First-principles data

We ran ωB97X-D3(BJ) on gaseous ZrCl3(NC4H8)⁻ (doublet, anion of: trichloro(pyrrolidino)zirconium) and found that its Hirshfeld spin population on the pyrrolidino ligand is 0.06.